DD-r2SCAN predicts that C on O's site next to interstitial H in monoclinic HfO2 (P21/c) (on the O site with 3 Hf neighbours at a mean 2.08 Å, net spin 1 μB at charge +2 and 0 μB at charge +1) (remark: it has rearranged away from the named sites; one charge is never the lowest (negative U); such values missed their lab check) has a vertical emission energy if radiative (electron capture at charge +2) of 2.47 eV and a vertical photoionization energy (electron release from charge +1) of 4.83 eV.
CCSD(T)//ωB97X-D3(BJ) predicts that the gas-phase reaction e + GeH → Ge⁺ + H + 2e (remark: not checked against measurements) has a thermochemical threshold energy at 0 K of 10.59 eV.
ωB97M-V//ωB97X-D3(BJ) gives gaseous Al(vinyl)Cl2 (name: dichloro(vinyl)aluminium) a Al 3p share of the extra electron's orbital in the relaxed anion of 38 %, a Al 3s share of the extra electron's orbital in the relaxed anion of 28 %, a Cl 3p share of the extra electron's orbital in the relaxed anion of 13 %, a C 2p share of the extra electron's orbital in the relaxed anion of 8 %, a share of the extra electron's orbital in the relaxed anion that lies outside the free atoms' occupied shells of 10 % and a root-mean-square radius of the extra electron's orbital in the relaxed anion of 2.1 Å.
ωB97X-D3(BJ) gives gaseous CCl3O (name: trichloromethoxy radical) a shortest C-Cl bond length of 1.769 Å, a longest C-Cl bond length of 1.789 Å and a C-O distance of 1.323 Å.
HSE06 on r2SCAN geometries gives an In atom (bonded to 6 O; 3.86 Å from the defect) at an O vacancy (charge +2; the missing O was bonded to 1 In and 3 Zn; nearest metals Zn at 1.9 Å, Zn at 2.1 Å, In at 2.6 Å, Zn at 2.9 Å and Ga at 3.3 Å) in a-InGaZnO4 obtained at a quenching rate of 270 K ps⁻¹ (remark: such values missed their lab check, which had only other elements; a learned potential made the glass; includes a lasting rearrangement of the glass) a quadrupole coupling C_Q of ¹¹⁵In of -104 MHz.
ωB97M-V/SMD//B3LYP-D4 gives the cleavage of the Ga–As bond by H2SO4 in water for the Ga(OH)2(H2O)-AsH2 cluster model of GaAs (3 extra explicit H2O, [preassociated etchant] = 1 M, via initial coordination of the entering group to the metal) (remark: this method missed its lab check; includes the metal's uptake of water; the metal may hold too few waters) a Gibbs energy of the reactant complex relative to the separated reactants (25 °C) of -38.0 kJ/mol, a Gibbs energy of the first transition state relative to the separated reactants (H transfer, 25 °C) of 21.4 kJ/mol, a Gibbs energy of the first intermediate relative to the separated reactants (with the bond whole and no new group other than water on the metal, 25 °C) of -7.4 kJ/mol, a Gibbs energy of the second transition state relative to the separated reactants (Ga-O forms, 25 °C) of -3.0 kJ/mol, a Gibbs energy of the second intermediate relative to the separated reactants (with the bond whole and a new group other than water on the metal, 25 °C) of -36.0 kJ/mol and a Gibbs energy of the third transition state relative to the separated reactants (Ga-As breaks, 25 °C) of -29.0 kJ/mol.
DD-PBE0 on HSE06 geometries gives the vacancy–C complex (V_O–C_O) in monoclinic O2Zr (P21/c) (charge -1, spin 1/2, on the O site with 4 Zr at a mean 2.21 Å and the O site with 3 Zr at a mean 2.09 Å, about C1 symmetry, nucleus: Zr with 7 O at 2.06 to 2.28 Å, 3.39 Å from the atom with the most spin) (remark: hardly checked against measurements for such a metal; much of the isotropic part may be the PAW potential's error; the isotropic part is numerically unsure by about 3 MHz; the orbital term is left out, and may be large; the isotropic part lacks core polarization) an isotropic ⁹¹Zr hyperfine coupling a of -9.63 MHz.
HISS gives an O vacancy with added 2 F near the interface of amorphous Al2O3 on amorphous SiO2 (1.2 Å into the amorphous Al2O3 from interface 1) (remark: one site in one model; a nearby site is lower; a lower state of another sort isn't counted; includes a wider rearrangement of the stack; a lower structure may be missing; not checked against measurements) a binding energy (positive if bound) relative to 2 free F atoms (Fermi level at the VBM of amorphous Al2O3) of 4.85 eV and a binding energy (positive if bound) relative to 2 free F atoms (Fermi level at mid-gap of amorphous Al2O3) of 11.35 eV.
DFT (PBEsol) gives wurtzite AlN alloyed with Zn and V at 4.17% and 2.08% of the cation sites, respectively (stress-free, Al45Zn2VN48 SQS supercell, one configuration) a static permittivity perpendicular to c (at fixed strain) of 8.85 and a static permittivity along c (at fixed strain) of 10.70.
ωB97X-D3(BJ) predicts that gaseous BBr2⁺ (singlet, cation of: boron dibromide) has a zero-point energy of 0.136 eV.
DFT (r2SCAN) gives Zr at the Σ7 (321)[-111] STGB of bcc Mo (on the most open Mo site of the GB, 1 solute/0.93 nm²) (remark: this method missed its lab check) a segregation energy from a substitutional site in bulk Mo (negative if bound) of -0.95 eV.
optB88-vdW//r2SCAN+rVV10 gives the reaction O-H* + CoCp(CO)2 → O-Co(CO)2* + CpH (CoCp(CO)2 = dicarbonyl(cyclopentadienyl)cobalt) on non-crystalline Al2O3 with 7.2 surface OH groups per square nanometer (1.11 nm² periodic slab model) (remark: r2SCAN+rVV10 missed its lab check on barriers; includes a surface proton's move; one patch of a glass that a learned potential made; the slab has a lower form) an activation barrier (from the adsorbed state) of 1.31 eV.
PBE0-D3(BJ)//ωB97X-D3(BJ) predicts that the gas-phase ion-pair formation e⁻ + Ru(EtCp)(dmpd) → Ru(dmpd)⁺ + EtCp⁻ + e⁻ (dmpd: 2,4-dimethylpentadienyl) (remark: not checked against measurements) has a thermochemical threshold energy at 0 K of 9.20 eV.
r2SCAN-D4//ωB97X-D3(BJ) gives the gas-phase dissociative ionization e⁻ + tfac → CH3C(O)CHCCF3⁺ (as loosely held pieces) + O + 2 e⁻ (parent molecule: the neutral radical of the trifluoroacetylacetonato ligand) (remark: not checked against measurements) a thermochemical threshold energy at 0 K of 13.38 eV.
transition-state theory on HSE06-D3(BJ)//r2SCAN+rVV10 gives the reaction O-H* + MoF6 → O-MoF5* + HF at a full inhibitor layer of ethanol (bound by EtOH + OH* → C2H5O* + H2O; 3.4 per nm²) on non-crystalline SiO2 with 4.1 surface OH groups per square nanometer (at a gas pressure of 10 Pa, in a 1.45 nm² simulation cell) (remark: not checked against measurements; one patch of a glass that a learned potential made; the slab has a lower form; with estimated vibrations) a log10 of the rate constant of the reaction from the adsorbed state in s⁻¹ (400 °C) of -1.4.
PBE0-D3(BJ)//ωB97X-D3(BJ) predicts that the gas-phase dissociative ionization e⁻ + VO(OiPr) → V(OiPr) + O⁺ + 2 e⁻ (remark: not checked against measurements) has a thermochemical threshold energy at 0 K of 20.01 eV.